{"compound": "(1 1 0) RuPtNi2Al4 surface", "space_group": "P4mm", "system": "film 6.4 angstroms in thickness", "method": "DFT (PBEsol)", "density of states within about 0.2 eV of the Fermi level [states/eV per atom]": 0.458}
{"compound": "(0 1 0) YSc5S6 surface", "space_group": "C2/m", "system": "film 5.5 angstroms in thickness", "method": "hybrid DFT (HSE06)", "calculated band gap [eV]": 0.00}
{"compound": "Hf2Zr3C2N3", "space_group": "I4/mmm", "method": "PET-OMat-S (machine-learned potential)", "lowest optical phonon at the zone centre (negative if imaginary) [cm⁻¹]": 93.28}
{"compound": "ordered CaPtSi0.25Ge0.75", "space_group": "R3", "method": "rev-vdW-DF2", "remark": "doubtful: it includes the strain energy of another functional's geometry", "energy of mixing from CaPtSi and CaPtGe in the P213 structure [meV/atom]": -2.518}